{"compound": "amorphous SiO2 with 4.1 OH per nm²", "system": "reaction O-Si(OEt)3* + H2O → O-Si(OH)(OEt)2* + EtOH (co-reactant's ligand exchange; following O-H* + Si(OEt)4 → O-Si(OEt)3* + EtOH; the grafted Si is bonded to one O of the surface), 1.45 nm² cell", "method": "transition-state theory on rev-vdW-DF2//r²SCAN+rVV10", "remark": "r2SCAN+rVV10 missed its lab check on barriers; a higher saddle may lie on the way; a lower path may exist; one patch of a glass that a learned potential made", "log rate (base 10, s⁻¹ per free site) with the gas at 1 Torr as the initial state, at 100 °C": -6.5, "log rate (base 10, s⁻¹ per free site) with the gas at 1 Torr as the initial state, at 200 °C": -4.9, "log rate (base 10, s⁻¹ per free site) with the gas at 1 Torr as the initial state, at 300 °C": -3.9, "log rate (base 10, s⁻¹ per free site) with the gas at 1 Torr as the initial state, at 400 °C": -3.1, "log10[k(100 °C)/s⁻¹], starting from the adsorbed state": -1.6, "log10[k(200 °C)/s⁻¹], starting from the adsorbed state": 1.1}
{"compound": "hydrogen-terminated silicon (111) with one Si-H bond per top-layer atom", "system": "etch step (*Si)3Si• + CHF3(g) → (*Si)3SiF + CHF2(g) (the dangling bond taking F from CHF3), 1.15 nm² surface cell", "method": "transition-state theory on HSE06-D3(BJ)//r²SCAN+rVV10", "remark": "this method missed its lab check on barriers; semilocal DFT tends to lower or remove radicals' barriers", "log10 of the rate of passage through the TS in s⁻¹ per free site from the gas-phase reactant at 1 Torr and 25 °C": -19.1, "log10 of the rate of passage through the TS in s⁻¹ per free site from the gas-phase reactant at 1 Torr and 250 °C": -9.5, "log10 of the rate of passage through the TS in s⁻¹ per free site from the gas-phase reactant at 1 Torr and 600 °C": -4.2, "log base 10 of the per-second reaction rate constant of the adsorbed species at 25 °C": -10.6}